Compound & Space group & Case & Theory & Remark & Result & measured \\
\hline
In2GaPAs2 & Imm2 & - & PET-MAD-S 1.6 (machine-learned potential) & - & mean atomic volume 25.6 A^3/atom & - \\
Rb & Im-3m & - & r²SCAN & - & DOS within ~0.2 eV of E_F 0.822 states/eV per atom; average v_F 8.247 10⁵ m/s & - \\
ordered Cd0.5Zn0.5SnO3 & R3 & ordered, space group R3, 54% unlike pairs & LDA & doubtful: it includes the strain energy of another functional's geometry & energy relative to the R3 ordering with 46% unlike pairs 40.77 meV per atom & - \\
SnMgO2 & - & atomically thin sheet & r2SCAN+rVV10 & - & calculated band gap E_g 2.54 eV & - \\
Ge4Si5C5 & Cm & - & PET-OMat-S (machine-learned potential) & - & mean atomic volume 13.8 A^3/atom & - \\
L12 Pd3Fe & Pm-3m & - & SevenNet-l3i5 (machine-learned potential) & without LO-TO splitting & highest Γ-point phonon frequency 214 cm^-1 & - \\
MoTaAs3 & C2/m & +1% [100] uniaxial strain, lateral dimensions fixed & PET-MAD-S 1.6 (machine-learned potential) & - & strain-induced change in total energy 0.964 meV per atom; uniaxial stress (+ tensile, − compressive) 1.636 GPa & - \\
Zr3Si3N8 & P-6 & - & PBE & - & calculated E_g (direct) 2.119 eV & - \\
Hf2ZrNbO8 & Pmm2 & biaxially strained by -1.2% in the (010) plane & LDA & - & strain-induced change in total energy 3.723 meV per atom; mean biaxial stress (tension positive) -4.642 GPa & - \\
ordered MgSnSe1.5S0.5 & I4/mmm & at 1 GPa & PW91 & - & calculated band gap E_g 0.00 eV & - \\
ordered Sn0.5Ge2Si0.5N4 & C2/m & biaxially strained by -1.2% in the (010) plane & PBE & - & maximum first-shell bond length around tin 2.107 Å; relative change in the (010) interplanar spacing 0.561 % & - \\
Sr2TiNbO6 & I4/m & +3% biaxial strain in the (001) plane & SevenNet-0 (machine-learned potential) & - & mean atomic volume 13.4 A^3/atom & - \\
TaTi3Te8 & P-3m1 & - & PBE+D3(BJ) & - & DOS within ~0.4 eV of E_F 0.529 states/eV per atom & - \\
ordered Sn0.25Ge0.125Si0.625 & P-42m & - & PBEsol & - & elastic tensor component C44 56.25 GPa; ν_H 0.239; Vickers hardness (empirical model) 6.927 GPa; v_L (polycrystal) 5.812 km/s; v_t (polycrystal) 3.404 km/s; elastic Debye temperature θ_D 391.6 K & - \\
Sr2ZrRuO6 & I4/m & - & LDA & - & magnetic moment per atom 0.19 μB per atom & - \\
GaS & - & atomically thin sheet & r2SCAN+D3(BJ) & - & minimum optical phonon frequency ω_min at the Γ point (imaginary modes negative) 72.45 cm^-1 & - \\
PF5 & P6_3/mmc & +4.5% [1-100]/[0001] shear strain & HSE06@PBE & - & calculated E_g (direct) 10.09 eV & - \\
NbVO4 & Pmn2_1 & - & PBEsol & - & magnetic moment per atom 0.32 μB per atom & - \\
ScYTi2O6 & R32 & at 4.5 GPa & PBE & - & calculated band gap E_g 0.00 eV & - \\
Ni2Au2CdGe & P-6m2 & - & MACE-MPA-0 (machine-learned potential) & - & formation enthalpy 0.03 eV/atom & - \\
ordered Sc0.5In0.5N & R-3m & biaxially strained by +2% in the (11-20) plane & PBEsol & - & minimum optical phonon frequency ω_min at the Γ point (imaginary modes negative) 110.7 cm^-1 & - \\
WMoSe2Te2 & P-6m2 & - & rev-vdW-DF2 & - & minimum optical phonon frequency ω_min at the Γ point (imaginary modes negative) 23.99 cm^-1 & - \\
NbSe2Br2 & C2/m & +3.6% biaxial strain in the (001) plane & PBE & - & calculated band gap E_g 0.55 eV & - \\
WAsBr & - & atomically thin sheet, under an in-plane biaxial strain of -0.5% & rev-vdW-DF2 & doubtful & DOS within ~0.2 eV of E_F 0.265 states/eV per atom & - \\
Sr5Si3 & I4/mcm & biaxially strained by +1.5% in the (001) plane & r²SCAN & - & strain-induced change in total energy 2.476 meV per atom; mean biaxial stress (tension positive) 0.883 GPa & - \\
Sr2RuNbO6 & P4/mmm & +1% uniaxial strain along [001] & PBE & - & magnetic moment per atom 0.06 μB per atom & - \\
GaP & - & ε_[110] = -1%, uniaxial & PBEsol & - & mass density 4.170 g cm⁻³; average nearest-neighbor distance 2.349 Å; shortest center-to-vertex distance in the Ga coordination polyhedron 2.349 Å; maximum first-shell bond length around gallium 2.356 Å; average transverse strain 0.229 % & unstrained GaP (cubic -43m, F-43m): density 4130 kg/m³ \\
Ni5B & I4/mmm & - & PBE & - & mass density 8.032 g cm⁻³; average nearest-neighbor distance 2.078 Å; unit-cell parameter a 2.811 Å; length of lattice vector c 15.93 Å; average Ni-site bond length (first coordination sphere) 2.298 Å & - \\
RuCoNiSi6 & P3m1 & at 3 GPa & PBEsol & - & calculated band gap E_g 0.00 eV & - \\
Nb2W2Mo & Cm & biaxially strained by -1.5% in the (001) plane & PET-OMat-S (machine-learned potential) & - & strain-induced change in total energy 6.833 meV per atom; mean biaxial stress (tension positive) -4.350 GPa & - \\
In3Ga3P5As & P3m1 & +4.5% [1-100]/[0001] shear strain & PBE & - & average nearest-neighbor distance 2.459 Å; shortest center-to-vertex distance in the In coordination polyhedron 2.526 Å; maximum first-shell bond length around indium 2.651 Å & - \\
EuCo4C4 & P4_2/nmc & - & PBE+U & - & magnetic moment per atom 0.00 μB per atom & - \\